{"formula": "Al/Ni-terminated NiAl(110) with adsorbed Ni(CO)4", "xc": "detailed balance with unit sticking on optB88-vdW//rev-vdW-DF2", "remark": "the same calculation in rev-vdW-DF2 missed its lab check on binding energies", "common logarithm of the desorption rate coefficient k_des in s⁻¹ at 200 °C": 0.1, "common logarithm of the desorption rate coefficient k_des in s⁻¹ at 300 °C": 3.0, "common logarithm of the desorption rate coefficient k_des in s⁻¹ at 400 °C": 5.1}
{"formula": "cyclo-CH2CH2CH2CH2CH2CH2CHCH adsorbed on Ir(100)", "xc": "detailed balance with unit sticking on RPBE//rev-vdW-DF2", "remark": "the same calculation in rev-vdW-DF2 missed its lab check on binding energies", "common logarithm of the desorption rate coefficient k_des in s⁻¹ at 200 °C": 12.0, "common logarithm of the desorption rate coefficient k_des in s⁻¹ at 300 °C": 13.0, "common logarithm of the desorption rate coefficient k_des in s⁻¹ at 400 °C": 13.7}
{"formula": "Al/Ru-terminated RuAl(110) with adsorbed RuCl4", "xc": "detailed balance with unit sticking on r2SCAN+rVV10//rev-vdW-DF2", "remark": "the same calculation in rev-vdW-DF2 missed its lab check on binding energies; may be bound too weakly, as this method favours another spin; the slab's lower magnetic state isn't used", "common logarithm of the desorption rate coefficient k_des in s⁻¹ at 200 °C": -48.0, "common logarithm of the desorption rate coefficient k_des in s⁻¹ at 300 °C": -36.4, "common logarithm of the desorption rate coefficient k_des in s⁻¹ at 400 °C": -28.3}
{"formula": "HfCp2Cl2 adsorbed on Si-terminated HfSi(210) (axes b < c < a)", "xc": "detailed balance with unit sticking on optB88-vdW//rev-vdW-DF2", "remark": "the same calculation in rev-vdW-DF2 missed its lab check on binding energies", "common logarithm of the desorption rate coefficient k_des in s⁻¹ at 200 °C": -3.2, "common logarithm of the desorption rate coefficient k_des in s⁻¹ at 300 °C": 0.4, "common logarithm of the desorption rate coefficient k_des in s⁻¹ at 400 °C": 3.0}
{"formula": "MoO2I/Mo(111) adsorption system", "xc": "detailed balance with unit sticking on RPBE//rev-vdW-DF2", "remark": "the same calculation in rev-vdW-DF2 missed its lab check on binding energies; a pose with a barely broken bond is lower; some starts fell apart, so it may be short-lived", "common logarithm of the desorption rate coefficient k_des in s⁻¹ at 200 °C": -37.6, "common logarithm of the desorption rate coefficient k_des in s⁻¹ at 300 °C": -27.7, "common logarithm of the desorption rate coefficient k_des in s⁻¹ at 400 °C": -20.8}
{"formula": "Ni(tmeda)Cl2 adsorbed on Al-terminated Ni2Al3(10-11)", "case": "tmeda: tetramethylethylenediamine", "xc": "detailed balance with unit sticking on r2SCAN+rVV10//rev-vdW-DF2", "remark": "the same calculation in rev-vdW-DF2 missed its lab check on binding energies; may be bound too weakly, as this method favours another spin", "common logarithm of the desorption rate coefficient k_des in s⁻¹ at 200 °C": -29.5, "common logarithm of the desorption rate coefficient k_des in s⁻¹ at 300 °C": -21.4, "common logarithm of the desorption rate coefficient k_des in s⁻¹ at 400 °C": -15.6}
{"formula": "cyclo[CH2CH2CH2CHCH] adsorbed on Mo/N-terminated β-Mo2N(001)", "xc": "detailed balance with unit sticking on r2SCAN+rVV10//rev-vdW-DF2", "remark": "the same calculation in rev-vdW-DF2 missed its lab check on binding energies", "common logarithm of the desorption rate coefficient k_des in s⁻¹ at 200 °C": -2.0, "common logarithm of the desorption rate coefficient k_des in s⁻¹ at 300 °C": 1.6, "common logarithm of the desorption rate coefficient k_des in s⁻¹ at 400 °C": 4.0}
{"formula": "Mo(N(CH3)2)4 adsorbate on the Si-terminated Mo5Si3(110) slab", "xc": "detailed balance with unit sticking on rev-vdW-DF2", "remark": "this method missed its lab check on binding energies; some starts fell apart, so it may be short-lived", "common logarithm of the desorption rate coefficient k_des in s⁻¹ at 200 °C": -3.5, "common logarithm of the desorption rate coefficient k_des in s⁻¹ at 300 °C": 0.8, "common logarithm of the desorption rate coefficient k_des in s⁻¹ at 400 °C": 3.9}
{"formula": "AlH2(iPr-amd) adsorbed on Cu(111)", "case": "iPr-amd: N,N'-diisopropylacetamidinate", "xc": "detailed balance with unit sticking on optB88-vdW//rev-vdW-DF2", "remark": "the same calculation in rev-vdW-DF2 missed its lab check on binding energies; some starts fell apart, so it may be short-lived", "common logarithm of the desorption rate coefficient k_des in s⁻¹ at 200 °C": -0.8, "common logarithm of the desorption rate coefficient k_des in s⁻¹ at 300 °C": 2.3}
{"formula": "CH3N(CH3)CH2CHCH2(ads) on the mixed Ni–Si termination of NiSi(010) (unit cell edges b < a < c)", "xc": "detailed balance with unit sticking on rev-vdW-DF2", "remark": "this method missed its lab check on binding energies", "common logarithm of the desorption rate coefficient k_des in s⁻¹ at 200 °C": -9.6, "common logarithm of the desorption rate coefficient k_des in s⁻¹ at 300 °C": -4.4, "common logarithm of the desorption rate coefficient k_des in s⁻¹ at 400 °C": -0.8}
{"formula": "CH3Br* on ScSi(010) (Sc/Si termination, cell with c < a < b)", "xc": "detailed balance with unit sticking on optB88-vdW//rev-vdW-DF2", "remark": "the same calculation in rev-vdW-DF2 missed its lab check on binding energies", "common logarithm of the desorption rate coefficient k_des in s⁻¹ at 200 °C": 7.2, "common logarithm of the desorption rate coefficient k_des in s⁻¹ at 300 °C": 8.5, "common logarithm of the desorption rate coefficient k_des in s⁻¹ at 400 °C": 9.4}
{"formula": "HI on Al/Cu-terminated η2-CuAl(001) (axis setting b < c < a)", "xc": "detailed balance with unit sticking on optB88-vdW//rev-vdW-DF2", "remark": "the same calculation in rev-vdW-DF2 missed its lab check on binding energies; some starts fell apart, so it may be short-lived", "common logarithm of the desorption rate coefficient k_des in s⁻¹ at 200 °C": 10.5, "common logarithm of the desorption rate coefficient k_des in s⁻¹ at 300 °C": 11.1, "common logarithm of the desorption rate coefficient k_des in s⁻¹ at 400 °C": 11.6}
{"formula": "1,3-cyclohexadiene adsorbed on Rh(100)", "case": "chd: 1,3-cyclohexadiene", "xc": "detailed balance with unit sticking on rev-vdW-DF2", "remark": "this method missed its lab check on binding energies", "common logarithm of the desorption rate coefficient k_des in s⁻¹ at 200 °C": -10.4, "common logarithm of the desorption rate coefficient k_des in s⁻¹ at 300 °C": -5.4, "common logarithm of the desorption rate coefficient k_des in s⁻¹ at 400 °C": -2.0}